Computed values

Ta3N2 (Cm, #8)
functional: DFT (r2SCAN)
mass density: 15.43 g/cm^3
energy above the lowest-energy combination of other phases: 51 meV per atom
cohesive energy: 7.80 eV atom⁻¹
N(EF): 0.25 per eV per atom

MoNi2Cu (Pmma)
functional: DFT (r2SCAN)
mass density: 9.66 g/cm^3
energy above the lowest-energy combination of other phases: 44 meV per atom
cohesive energy: 4.70 eV atom⁻¹
N(EF): 0.62 per eV per atom

MgRu2O5 (Cmcm, #63)
functional: DFT (r2SCAN)
mass density: 5.36 g/cm^3
energy above the lowest-energy combination of other phases: 168 meV per atom
cohesive energy: 5.03 eV atom⁻¹

NiIr2 (Immm, #71)
functional: DFT (r2SCAN)
mass density: 18.81 g/cm^3
energy above the lowest-energy combination of other phases: 7 meV per atom
cohesive energy: 6.31 eV atom⁻¹
N(EF): 1.02 per eV per atom

PmScSiO5 (P21/c, #14)
functional: DFT (r2SCAN)
mass density: 5.07 g/cm^3
energy above the lowest-energy combination of other phases: 25 meV per atom

MgHfO3 (R-3, #148)
functional: DFT (r2SCAN)
mass density: 7.27 g/cm^3
energy above the lowest-energy combination of other phases: 56 meV per atom
cohesive energy: 6.73 eV atom⁻¹

MoFe4Ir7 (R3m, #160)
functional: DFT (r2SCAN)
mass density: 16.78 g/cm^3
cohesive energy: 6.27 eV atom⁻¹
N(EF): 1.06 per eV per atom

LiScCrAs2 (Pnma, #62)
functional: r2SCAN+rVV10
mass density: 4.63 g/cm^3
cohesive energy: 3.94 eV atom⁻¹

Ba2La2NiAs4 (P21/c)
functional: DFT (r2SCAN)
mass density: 5.71 g/cm^3
energy above the lowest-energy combination of other phases: 69 meV per atom
cohesive energy: 4.46 eV atom⁻¹
N(EF): 0.20 per eV per atom

ZnAlN (P3m1, #156)
functional: DFT (r2SCAN)
mass density: 4.82 g/cm^3
energy above the lowest-energy combination of other phases: 59 meV per atom
cohesive energy: 4.31 eV atom⁻¹
N(EF): 0.10 per eV per atom

AlOsO4 (P-1, #2)
functional: DFT (r2SCAN)
mass density: 8.14 g/cm^3
energy above the lowest-energy combination of other phases: 41 meV per atom
cohesive energy: 5.82 eV atom⁻¹

FePO4 (P-1, #2)
functional: r2SCAN+U
mass density: 3.60 g/cm^3
observed: FePO4 (phase not stated): density 3.04 g/cm³

RuSiO5 (P2)
functional: r2SCAN+U
mass density: 4.15 g/cm^3
energy above the lowest-energy combination of other phases: 81 meV per atom

Pt13Cu19 (Fm-3m)
functional: DFT (r2SCAN)
mass density: 14.84 g/cm^3
energy above the lowest-energy combination of other phases: 34 meV per atom
cohesive energy: 4.76 eV atom⁻¹
N(EF): 0.49 per eV per atom

BaMn4O12 (Im-3m)
functional: DFT (r2SCAN)
mass density: 4.50 g/cm^3
energy above the lowest-energy combination of other phases: 611 meV per atom
cohesive energy: 4.10 eV atom⁻¹
N(EF): 0.67 per eV per atom

PdSeO3 (P21/m, #11)
functional: vdW-DF-cx
mass density: 5.17 g/cm^3
energy above the lowest-energy combination of other phases: 4 meV per atom